Simulation summary

According to r2SCAN-D4//ωB97X-D3(BJ), dissociative electron ionisation of an isolated GaH3 molecule into GaH2⁺, atomic hydrogen and 2 outgoing electrons (remark: not checked against measurements) has a thermochemical threshold Eth(0 K) of 10.47 eV.
According to PBE0-D3(BJ)//ωB97X-D3(BJ), the gas-phase reaction e + IrCl(PF3) → PF3⁺ + IrCl + 2e (remark: not checked against measurements) has a thermochemical threshold Eth(0 K) of 13.73 eV.
At the PBE0-D3(BJ)//ωB97X-D3(BJ) level, the gas-phase dissociative electron attachment e⁻ + Hdmae → CH2NMe2⁻ + CH2OH (parent molecule: 2-dimethylaminoethanol) (remark: not checked against measurements) shows a thermochemical threshold Eth(0 K) of 3.66 eV.
At the B2GP-PLYP-D3(BJ)//ωB97X-D3(BJ) level, the gas-phase ion-pair formation e⁻ + Ru(NH2)2 → Ru(NH2)⁺ + NH2⁻ + e⁻ (remark: not checked against measurements; a ground state's spin is unsure) shows a thermochemical threshold Eth(0 K) of 9.78 eV.
According to CCSD(T)//ωB97X-D3(BJ), the gas-phase dissociative ionization e⁻ + ClO2F → ClO2⁺ + F + 2 e⁻ (remark: not checked against measurements) has a thermochemical threshold Eth(0 K) of 12.45 eV.
At the B2GP-PLYP-D3(BJ)//ωB97X-D3(BJ) level, dissociative electron attachment to gas-phase Zn(OAc) giving OAc⁻ and Zn (remark: not checked against measurements) shows a thermochemical threshold Eth(0 K) of -1.11 eV.
According to CCSD(T)//ωB97X-D3(BJ), the gas-phase dissociative ionization e⁻ + ZnH(OtBu) → ZnH + OtBu⁺ (rearranged) + 2 e⁻ (remark: not checked against measurements) has a thermochemical threshold Eth(0 K) of 10.04 eV.
According to PBE0-D3(BJ)//ωB97X-D3(BJ), the gas-phase dissociative electron attachment e⁻ + BCl2(NMe2) → BCl2⁻ + NMe2 (remark: not checked against measurements) has a thermochemical threshold Eth(0 K) of 4.02 eV.
At the B2GP-PLYP-D3(BJ)//ωB97X-D3(BJ) level, the gas-phase dissociative electron attachment e⁻ + SiH(NHtBu) → SiH⁻ + NHtBu (remark: not checked against measurements) shows a thermochemical threshold Eth(0 K) of 3.17 eV.
According to PBE0-D3(BJ)//ωB97X-D3(BJ), the gas-phase ion-pair formation e⁻ + GaMe2(vinyl) → GaMe(vinyl)⁺ + CH3⁻ + e⁻ (remark: not checked against measurements) has a thermochemical threshold Eth(0 K) of 9.19 eV.
According to r2SCAN-D4//ωB97X-D3(BJ), the gas-phase dissociative ionization e⁻ + TiCl3(OSiMe3) → TiCl3 + OSiMe3⁺ (rearranged) + 2 e⁻ (remark: not checked against measurements) has a thermochemical threshold Eth(0 K) of 11.07 eV.
At the CCSD(T)//ωB97X-D3(BJ) level, the polar dissociation of an isolated CF2ClCF2Cl molecule to CF2ClCF2⁺ and Cl⁻ by electron impact (parent molecule: 1,2-dichlorotetrafluoroethane) (remark: not checked against measurements) shows a thermochemical threshold Eth(0 K) of 9.02 eV.